DFT results

| formula | symmetry | system | method | result |
|---|---|---|---|---|
| molybdenum trioxide (MoO3) | - | 2D form, in-plane ε_xx = ε_yy = -1.2% | PBEsol | calculated smallest direct gap 2.340 eV |
| SiSn | C2/c | +1% (001) biaxial strain | PBE | volume 27.7 Å³ per atom |
| MnNi3O4 | P2/m | -1% (001) biaxial strain | rigid-ion Morse (force field) | volume 9.5 Å³ per atom |
| zinc metasilicate (ZnSiO3) | Ibam | - | PBE | calculated smallest direct gap 3.579 eV |